- SrLa2Ag2 in P4/mbm: r2SCAN ωp 2.63 eV, RMS Fermi velocity 2.58 ×10⁵ m/s, product of resistivity and mean free path 20.0 ×10⁻¹⁶ Ω m², minimum plasma frequency 2.57 eV, ωp,max 2.73 eV, electrical resistivity times electron mean free path (ρ·λ) for transport along the best axis 17.6 ×10⁻¹⁶ Ω m²
- CsCl-type HoAu: r2SCAN ωp 5.74 eV, RMS Fermi velocity 7.86 ×10⁵ m/s, product of resistivity and mean free path 12.1 ×10⁻¹⁶ Ω m²
- SrMg2Zn2 in No. 12: r2SCAN ωp 5.10 eV, RMS Fermi velocity 6.43 ×10⁵ m/s, product of resistivity and mean free path 13.3 ×10⁻¹⁶ Ω m², minimum plasma frequency 4.27 eV, ωp,max 5.88 eV, electrical resistivity times electron mean free path (ρ·λ) for transport along the best axis 10.7 ×10⁻¹⁶ Ω m²
- Ca3Mg2Pt3In in Amm2: r2SCAN ωp 4.24 eV, RMS Fermi velocity 6.24 ×10⁵ m/s, product of resistivity and mean free path 18.5 ×10⁻¹⁶ Ω m², minimum plasma frequency 3.72 eV, ωp,max 4.50 eV, electrical resistivity times electron mean free path (ρ·λ) for transport along the best axis 17.4 ×10⁻¹⁶ Ω m²
- SrCu2Sb2 in P4/nmm: r2SCAN ωp 4.73 eV, RMS Fermi velocity 8.10 ×10⁵ m/s, product of resistivity and mean free path 19.4 ×10⁻¹⁶ Ω m², minimum plasma frequency 2.47 eV, ωp,max 5.52 eV, electrical resistivity times electron mean free path (ρ·λ) for transport along the best axis 14.7 ×10⁻¹⁶ Ω m²
- BaIrZnGa2 in P4/mmm: r2SCAN ωp 2.88 eV, RMS Fermi velocity 3.41 ×10⁵ m/s, product of resistivity and mean free path 21.9 ×10⁻¹⁶ Ω m², minimum plasma frequency 2.83 eV, ωp,max 2.90 eV, electrical resistivity times electron mean free path (ρ·λ) for transport along the best axis 21.0 ×10⁻¹⁶ Ω m²
- Ca8Au2In in C2/m: r2SCAN ωp 2.24 eV, RMS Fermi velocity 3.29 ×10⁵ m/s, product of resistivity and mean free path 34.3 ×10⁻¹⁶ Ω m², minimum plasma frequency 2.10 eV, ωp,max 2.35 eV, electrical resistivity times electron mean free path (ρ·λ) for transport along the best axis 33.0 ×10⁻¹⁶ Ω m²
- Pd15AuSn4 in No. 123: r2SCAN ωp 2.50 eV, RMS Fermi velocity 2.22 ×10⁵ m/s, product of resistivity and mean free path 21.4 ×10⁻¹⁶ Ω m², minimum plasma frequency 2.02 eV, ωp,max 2.71 eV, electrical resistivity times electron mean free path (ρ·λ) for transport along the best axis 18.9 ×10⁻¹⁶ Ω m²